First-principles data

splitting of surface-bound OH into hydrogen and oxygen adatoms on the (111) face of rhodium already carrying 6.0 CH₃C per square nanometer, 1.01 nm² surface supercell by RPBE//rev-vdW-DF2 -> activation energy from the adsorbed reactant 1.01 eV, activation barrier for the back reaction starting from separately adsorbed products 1.09 eV, transition-state destabilization relative to the clean surface, both energies referenced to the gas (positive = less stable) 0.22 eV
reaction Ir(CH3C(O)CC(CH3)O)(acac)2* → Ir(acac)2* + CH3C(O)CC(CH3)O* on Ir(211), acac: acetylacetonate by rev-vdW-DF2 (remark: this method missed its lab check; the barrier may be too low, as DFT didn't follow the whole path) -> activation energy from the adsorbed reactant 0.33 eV
*CHCCHCHCC → *CCCHCHCC + *H over Mo(110) by r2SCAN+rVV10//rev-vdW-DF2 (remark: the same calculation in rev-vdW-DF2 missed its lab check) -> activation energy from the adsorbed reactant 1.11 eV
splitting of Ru(CH₃)F₄* into co-products RuF₄* and CH₃* on the (0001) face of ruthenium by rev-vdW-DF2 (remark: this method missed its lab check; further bonds break past the saddle) -> activation energy from the adsorbed reactant 0.23 eV
SiCl₂CH₃* -> SiClCH₃* + Cl* on PtSi(011) with Si termination, in the b < a < c setting by r2SCAN+rVV10//rev-vdW-DF2 (remark: the same calculation in rev-vdW-DF2 missed its lab check) -> activation energy from the adsorbed reactant 0.50 eV
SiCl₃CH₂CHCH₂ dissociation into CH₂CHCH₂ and SiCl₃ on the Si-terminated (011) surface of IrSi (lattice axes b < a < c) by RPBE//rev-vdW-DF2 -> activation energy from the adsorbed reactant 1.59 eV, E_TS − E(gas-phase reactant) 1.50 eV
the reaction Al(N(CH3)2)2(EtCp)* → Al(N(CH3)2)(EtCp)* + N(CH3)2* on Al/Co-terminated CoAl(110) by RPBE//rev-vdW-DF2 -> activation energy from the adsorbed reactant 1.22 eV, E_TS − E(gas-phase reactant) 0.57 eV
the reaction MoO(NH)(OH)* → MoO(OH)* + NH* on Mo/N-terminated β-Mo2N(001) by rev-vdW-DF2 (remark: this method missed its lab check) -> activation energy from the adsorbed reactant 0.86 eV
the reaction PH3* → PH2* + H* on Si-terminated Mo3Si(110) by rev-vdW-DF2 (remark: this method missed its lab check) -> activation energy from the adsorbed reactant 0.42 eV, E_TS − E(gas-phase reactant) -0.91 eV
the reaction CCC* → C2* + C* on Si-terminated NbSi2(10-12) by optB88-vdW//rev-vdW-DF2 (remark: the same calculation in rev-vdW-DF2 missed its lab check; the surface itself rearranges; the saddle has no imaginary mode on a rigid slab; the barrier may be too low, as DFT didn't follow the whole path) -> activation energy from the adsorbed reactant 2.09 eV
reaction TiCp(NH)Cl3* → TiCp(NH)Cl2* + Cl* on N/Ti-terminated TiN(100) by RPBE//rev-vdW-DF2 -> activation energy from the adsorbed reactant 0.32 eV
reaction Me-amd* → CH3NC(CH3)NCH2* + H* on Al/Ir-terminated IrAl(110), Me-amd: N,N'-dimethylacetamidinate by RPBE//rev-vdW-DF2 -> activation energy from the adsorbed reactant 0.83 eV
*CH₃N(CH)CH₃ → *CH₃N(CH)CH₂ + *H over Cu(111) by r2SCAN+rVV10//rev-vdW-DF2 (remark: the same calculation in rev-vdW-DF2 missed its lab check) -> activation energy from the adsorbed reactant 0.97 eV
the reaction CH3CH(CH)NC(CH3)NCH(CH2)CH3* → CH3CH(CH)NC(CH3)NCH(CH)CH3* + H* on Co(0001) by RPBE//rev-vdW-DF2 -> activation energy from the adsorbed reactant 0.48 eV
the reaction CN* → C* + N* on Al/Rh-terminated RhAl(110) by rev-vdW-DF2 (remark: this method missed its lab check) -> activation energy from the adsorbed reactant 2.66 eV
decomposition of surface-bound SiIOCH(CH₃)₂ to surface-bound CH₃CH(CH₃)O and SiI on silicon-terminated C54-TiSi₂(111) by optB88-vdW//rev-vdW-DF2 (remark: the same calculation in rev-vdW-DF2 missed its lab check) -> activation energy from the adsorbed reactant 0.71 eV
the reaction C6H6* → cyclo[CCHCHCHCHCH]* + H* on Al-terminated Al3Ti(110) by optB88-vdW//rev-vdW-DF2 (remark: the same calculation in rev-vdW-DF2 missed its lab check) -> activation energy from the adsorbed reactant 1.58 eV, E_TS − E(gas-phase reactant) 0.99 eV
Al(C₂H₅)₃Cl(ads) → Al(C₂H₅)₂Cl(ads) + C₂H₅(ads) on mixed-terminated (Al/Sc) Al₃Sc(111) by r2SCAN+rVV10//rev-vdW-DF2 (remark: the same calculation in rev-vdW-DF2 missed its lab check) -> activation energy from the adsorbed reactant 0.38 eV
CO₂* → CO* + O* on Si-terminated tetragonal MoSi₂(112) with 7.3 O/nm² preadsorbed, 1.24 nm² surface supercell by RPBE//rev-vdW-DF2 (remark: the surface itself rearranges; the layer rearranges into a lower form than its reference; the layer has a lower arrangement that the search missed; counts from the reactant's rearranged layer; the top may be too high, as its layer is in a higher form than the reactant's; may include a further rebuilding of the surface; only an estimate, as no saddle converged) -> activation energy from the adsorbed reactant 1.20 eV, activation barrier for the back reaction starting from separately adsorbed products 1.98 eV
reaction Ni(iPr-dad)* → Ni* + iPr-dad* on Ni/Si-terminated NiSi(111), iPr-dad: 1,4-diisopropyl-1,4-diazabutadiene by RPBE//rev-vdW-DF2 (remark: the barrier may be too low, as DFT didn't follow the whole path; the barrier may be far too high, as the path may not begin at the reactant's lowest pose) -> activation energy from the adsorbed reactant 0.79 eV
reaction RhF₃(a) → RhF₂(a) + F(a) on RhSi(011) in the MnP structure with Si termination (axes b < a < c) by optB88-vdW//rev-vdW-DF2 (remark: the same calculation in rev-vdW-DF2 missed its lab check; a reactant or product has no intact minimum; further bonds break past the saddle) -> activation energy from the adsorbed reactant 0.04 eV
reaction Ta(N(CH3)2)5(NH)* → Ta(N(CH3)2)4(NH)* + N(CH3)2* on N-terminated ε-TaN(10-11) by optB88-vdW//rev-vdW-DF2 (remark: the same calculation in rev-vdW-DF2 missed its lab check) -> activation energy from the adsorbed reactant 0.64 eV
CH₃C(CH)OH(ads) → CH₃C(CH)O(ads) + H(ads) on Si-terminated NiSi₂(111) by r2SCAN+rVV10//rev-vdW-DF2 (remark: the same calculation in rev-vdW-DF2 missed its lab check) -> activation energy from the adsorbed reactant 0.85 eV
bond-breaking step that turns adsorbed CH₂CCHC into adsorbed CH₂CCC plus hydrogen adatom on Co/Si-terminated CoSi(100) by rev-vdW-DF2 (remark: this method missed its lab check) -> activation energy from the adsorbed reactant 1.16 eV
reaction Ni(cyclo[C(CHCH3)CHCHCHCH])* → Ni* + cyclo[C(CHCH3)CHCHCHCH]* on Al/Ni-terminated NiAl(110) precovered with 2.1 I per nm², 0.94 nm² surface supercell by RPBE//rev-vdW-DF2 (remark: only an estimate, as no saddle converged) -> activation energy from the adsorbed reactant 2.04 eV, activation barrier for the back reaction starting from separately adsorbed products 1.02 eV, transition-state destabilization relative to the clean surface, both energies referenced to the gas (positive = less stable) 0.43 eV
reaction Ru(tmm)(CO)3* → Ru(CH2C(CH)CH2)(CO)3* + H* on Al-terminated RuAl(100), tmm: trimethylenemethane by RPBE//rev-vdW-DF2 -> activation energy from the adsorbed reactant 1.46 eV, E_TS − E(gas-phase reactant) 1.20 eV